Simulation summary

PBEsol predicts that Li9NTe3 (Pm-3m) has an energy of formation of -0.84 eV/atom. HSE12s gives BAl2P2As (P3m1) a volume of 18.1 Å³/atom. PET-OMat-S (machine-learned potential) gives FeCu3Ni3 (I4mm) (remark: without LO-TO splitting) a top optical phonon of 276 cm-1. LDA gives hexagonal gallium phosphide (applied [1-100]–[0001] shear of +3%) a hole mass (harmonic mean over directions) of 0.263 m_e, an energy relative to the unstrained cell of 2.387 meV/atom and a shear stress of 1.269 GPa. Experimentally, unstrained GaP (phase not stated) has a hole mass of 0.6 m_e (4 K). r2SCAN predicts that Hf2NbIn (Cmcm) has an elastic Debye temperature of 255.4 K. r2SCAN+D3(BJ) gives Nb2MoWS6Se2 (P1) (-2% equibiaxial strain in (001)) a volume of 18.5 Å³/atom. rev-vdW-DF2 gives beta-V2O5 (P21/m) (+1% uniaxial strain along [010]) (remark: doubtful) a mean electron mass of 1.06 m_e. r2SCAN gives Cu2CdSnTe4 (I-42m) (+1.5% uniaxial strain along [100]) an energy relative to the unstrained cell of 0.726 meV/atom and a uniaxial stress, positive in tension of 0.541 GPa. vdW-DF-C09 predicts that Sc4CSeS2 (Cmme) (remark: doubtful: it includes the strain energy of another functional's geometry) has an energy relative to the I4/mmm order of 17.08 meV/atom. r2SCAN gives Au4Si (I4/m) a density of 15.70 g/cm³, a mean distance to the nearest neighbour of 2.568 Å, a lattice constant a of 6.152 Å, a lattice constant c of 4.559 Å and a mean distance from the Si site to its 12 nearest neighbours of 2.904 Å. PBEsol gives ordered Fe3Sn0.5Si0.5 (P4/mmm) (FM state) a volume of 11.8 Å³/atom. vdW-DF-cx predicts that SrMgYTaO6 (F-43m) has a hole mass (harmonic mean over directions) of 1.116 m_e.